Calculated properties

Within DFT (r2SCAN), AuCu3-type YIn$_{3}$ [Pm$\bar{3}$m] (r2SCAN structure) is found to have a ρ₀λ figure of merit in the constant-mean-free-path approximation of 11.3 ×10⁻¹⁶ Ω m².
Within r2SCAN with spin–orbit coupling, CaZnPb [P6$_{3}$/mmc] (r2SCAN structure) is found to have a ρλ along the a axis at constant λ of 69.8 ×10⁻¹⁶ Ω m², a ρ₀λ product along c (constant mean free path approximation) of 206 ×10⁻¹⁶ Ω m² and a ρ$_{0λ}$ from the directionally averaged conductivity in the constant-mean-free-path approximation of 89.5 ×10⁻¹⁶ Ω m².
Within DFT (PBEsol), YPt$_{2}$In [P6$_{3}$/mmc] (r2SCAN structure) is found to have a ρλ along the a axis at constant λ of 12.2 ×10⁻¹⁶ Ω m², a ρ₀λ product along c (constant mean free path approximation) of 17.0 ×10⁻¹⁶ Ω m² and a ρ$_{0λ}$ from the directionally averaged conductivity in the constant-mean-free-path approximation of 13.5 ×10⁻¹⁶ Ω m².
Within hybrid DFT (HSE06), Lu$_{5}$NiPb$_{3}$ [P6$_{3}$/mcm] (r2SCAN structure) is found to have a ρλ along the a axis at constant λ of 31.2 ×10⁻¹⁶ Ω m², a ρ₀λ product along c (constant mean free path approximation) of 16.3 ×10⁻¹⁶ Ω m² and a ρ$_{0λ}$ from the directionally averaged conductivity in the constant-mean-free-path approximation of 23.9 ×10⁻¹⁶ Ω m².
Li2PtGa [F-43m] (r2SCAN structure) was studied in DFT (PBEsol), where its ρ₀λ figure of merit in the constant-mean-free-path approximation equals 8.61 ×10⁻¹⁶ Ω m².
Within hybrid DFT (HSE06), Mg2Ga [P-62c] (r2SCAN structure) is found to have a ρλ along the a axis at constant λ of 27.6 ×10⁻¹⁶ Ω m², a ρ₀λ product along c (constant mean free path approximation) of 15.9 ×10⁻¹⁶ Ω m² and a ρ$_{0λ}$ from the directionally averaged conductivity in the constant-mean-free-path approximation of 22.1 ×10⁻¹⁶ Ω m².
Within DFT (r2SCAN), B2 MgRh (r2SCAN structure) is found to have a ρ₀λ figure of merit in the constant-mean-free-path approximation of 7.73 ×10⁻¹⁶ Ω m².
WCoP [Pnma] (r2SCAN structure, axes b < a < c) was studied in LAK, where its ρλ along the a axis at constant λ equals 46.1 ×10⁻¹⁶ Ω m², its ρ₀λ product along b (constant mean free path approximation) equals 14.8 ×10⁻¹⁶ Ω m², its ρ₀λ product along c (constant mean free path approximation) equals 22.9 ×10⁻¹⁶ Ω m² and its ρ$_{0λ}$ from the directionally averaged conductivity in the constant-mean-free-path approximation equals 22.6 ×10⁻¹⁶ Ω m².